Calculated properties

formula; symmetry; method; remark; energy of mixing from ZnTe and MgTe in the P63mc structure [meV/atom]
ZnMg5Te6; P31m, #157; HSE; doubtful: it includes the strain energy of another functional's geometry; 5.455